Simulation summary

[PBEsol] RuPdAs [F-43m, No. 216], neutral As self-interstitial, 48-atom host supercell: electronic DOS in a window of about ±0.4 eV centered on the Fermi energy = 0.402 states/eV per atom
[r2SCAN] HfTa5W6 [C2/m], neutral N interstitial, 24-atom cell: electronic DOS in a window of about ±0.4 eV centered on the Fermi energy = 0.682 states/eV per atom
[PBEsol] WMoRuNi [Pmmm], neutral W-on-Ni antisite, 32-atom cell: electronic DOS in a window of about ±0.4 eV centered on the Fermi energy = 0.720 states/eV per atom
[optB86b-vdW] TiB [Pnma, No. 62], Ga on the B site, Ga doping level: 25%: electronic DOS in a window of about ±0.4 eV centered on the Fermi energy = 0.606 states/eV per atom
[HISS] D019 WIr3 [P63/mmc], Cu substituting for W, 1 in 6: electronic DOS in a window of about ±0.4 eV centered on the Fermi energy = 0.290 states/eV per atom
[PBEsol] V₂Se₃ [P-1, No. 2] (remark: not the ground state): electronic DOS in a window of about ±0.4 eV centered on the Fermi energy = 0.633 states/eV per atom, spin polarization around the Fermi energy = 10.77 %, highest spin moment of any atom = 1.510 μB
[r2SCAN] SrYPb6 [Fm-3m], Ga substituting for Pb, 1 in 24: electronic DOS in a window of about ±0.4 eV centered on the Fermi energy = 0.413 states/eV per atom
[BEEF-vdW] CsCl-type RuSi, Pb on the Ru site, site fraction 1/16: electronic DOS in a window of about ±0.4 eV centered on the Fermi energy = 0.345 states/eV per atom
[LDA] MnFeBr₄ [R-3m, No. 166], Te on the Br site (next to 3 Mn), site fraction 1/16: electronic DOS in a window of about ±0.4 eV centered on the Fermi energy = 0.694 states/eV per atom, spin polarization around the Fermi energy = -62.91 %, total spin moment per cell = 34.94 μB, highest spin moment of any atom = 4.466 μB
[r2SCAN+rVV10] Y₂PdAs₂ [P6₃mc, No. 186]: electronic DOS in a window of about ±0.4 eV centered on the Fermi energy = 0.186 states/eV per atom
[r2SCAN] HfRhNi₂ [P4/mmm, No. 123], Ir on the Rh site, site fraction 1/8: electronic DOS in a window of about ±0.4 eV centered on the Fermi energy = 0.538 states/eV per atom, spin polarization around the Fermi energy = -47.71 %, total spin moment per cell = 5.26 μB, highest spin moment of any atom = 0.352 μB
[PBEsol] Zr₆ZnSb₂ [P31m, No. 157], neutral Zr vacancy (11-fold site), 27-atom host supercell: electronic DOS in a window of about ±0.4 eV centered on the Fermi energy = 0.904 states/eV per atom
[HSE06] Pt₉CuZn₂ [P4/mmm, No. 123], Au on the Zn site, Au doping level: 12.5%: electronic DOS in a window of about ±0.4 eV centered on the Fermi energy = 0.611 states/eV per atom
[HSE12s] TiNbGa₆ [P4/mmm, No. 123], neutral antisite Ti on the Ga sublattice (next to 8 Ga and 4 Ti), 32-atom host supercell: electronic DOS in a window of about ±0.4 eV centered on the Fermi energy = 0.230 states/eV per atom
[AM05] LaFeSn3 [I4mm], Co substituting for Fe, 1 in 5: electronic DOS in a window of about ±0.4 eV centered on the Fermi energy = 0.562 states/eV per atom
[HSE12] V₃Mo [Fm-3m, No. 225], W on the Mo site, site fraction 1/8: electronic DOS in a window of about ±0.4 eV centered on the Fermi energy = 1.008 states/eV per atom
[HSE06] Zr₂Cu₂Zn [P4/mbm, No. 127]: electronic DOS in a window of about ±0.4 eV centered on the Fermi energy = 0.647 states/eV per atom
[LDA] Ru₂RhCoAl₄ [R-3m, No. 166], neutral Co vacancy, 32-atom host supercell: electronic DOS in a window of about ±0.4 eV centered on the Fermi energy = 0.501 states/eV per atom
[r2SCAN+D3(BJ)-ATM+SOC] SrAu₁₀Zn₂ [P-1, No. 2]: electronic DOS in a window of about ±0.4 eV centered on the Fermi energy = 0.281 states/eV per atom
[HSE06] φ-AgIn2 [I4/mcm], Na substituting for Ag, 25% Na: electronic DOS in a window of about ±0.4 eV centered on the Fermi energy = 0.340 states/eV per atom
[r2SCAN+rVV10] In₃Te₄ [R-3m, No. 166], Nb on the In site (site 1 of 2), site fraction 1/12: electronic DOS in a window of about ±0.4 eV centered on the Fermi energy = 0.418 states/eV per atom
[PBEsol+SOC] NiAs-type TiS, Gd on the Ti site, site fraction 1/18: electronic DOS in a window of about ±0.4 eV centered on the Fermi energy = 0.611 states/eV per atom, total spin moment per cell = 6.995 μB, highest spin moment of any atom = 6.717 μB, magnitude of the largest atomic orbital magnetic moment = 0.022 μB
[MS0] Ti4TaN4 [I4/m], neutral Ta vacancy, 36-atom cell: electronic DOS in a window of about ±0.4 eV centered on the Fermi energy = 0.364 states/eV per atom
[HSE06] hexagonal Ta₂N [P-31m, No. 162], O on the N site (site 2 of 2), site fraction 1/9: electronic DOS in a window of about ±0.4 eV centered on the Fermi energy = 0.327 states/eV per atom
[HSE06] AlB2-type NbB₂ [P6/mmm, No. 191], P on the B site, site fraction 1/16: electronic DOS in a window of about ±0.4 eV centered on the Fermi energy = 0.323 states/eV per atom
[r2SCAN] La₃Y₃P₂S₄ [Cm, No. 8]: electronic DOS in a window of about ±0.4 eV centered on the Fermi energy = 0.398 states/eV per atom, ΔE_mix vs. C2/m Y₃PS₂ and C2/m La₃PS₂ = 18.78 meV per atom
[HISS] CaRh3Sn2 [P6mm], neutral Rh vacancy, 36-atom cell: electronic DOS in a window of about ±0.4 eV centered on the Fermi energy = 0.327 states/eV per atom
[HSE06] CeNi₂P₂ [I4/mmm, No. 139], neutral antisite Ni on the P sublattice, 25-atom host supercell (remark: doubtful: the average over energy may be far from the value at the Fermi level itself, and can even change the other way): electronic DOS in a window of about ±0.4 eV centered on the Fermi energy = 0.402 states/eV per atom
[GAM] CsMnVCl₆ [P312, No. 149], neutral H interstitial, 27-atom host supercell: electronic DOS in a window of about ±0.4 eV centered on the Fermi energy = 0.427 states/eV per atom, spin polarization around the Fermi energy = 100 %, total spin moment per cell = 22 μB, highest spin moment of any atom = 4.545 μB
[HSE06] Nb₂AlC MAX phase [P6₃/mmc, No. 194], As on the Nb site, site fraction 1/16: electronic DOS in a window of about ±0.4 eV centered on the Fermi energy = 0.297 states/eV per atom
[HSE06] Ca₈Pt₁₆Al₁₁GaSi₄ [Imm2, No. 44]: electronic DOS in a window of about ±0.4 eV centered on the Fermi energy = 0.377 states/eV per atom
[vdW-DF3-opt2] In₃S₄ [Fd-3m, No. 227]: electronic DOS in a window of about ±0.4 eV centered on the Fermi energy = 0.338 states/eV per atom